Calculated properties

When the reaction [C4H9S]* + MoO2Cl2 → Cl* + [C4H9S]MoO2Cl at a full inhibitor layer of butanethiol (bound by BuSH + F* → C4H9S* + HF; 4.2 per nm²), less one molecule per cell, on amorphous HfO₂ with 6.7 × 10¹⁴ F atoms/cm² (lateral cell area 1.19 nm², under 10 Pa of gas) is calculated with transition-state theory on ωB97M-V//r2SCAN+rVV10 (remark: not checked against measurements; one patch of a glass that a learned potential made; other bonds change too; the slab has a lower form; with estimated vibrations), the Arrhenius activation energy of desorption of the gaseous product (400 °C) is 1.32 eV and the log10 of the rate constant of desorption of the gaseous product in s⁻¹ (400 °C) is 9.7.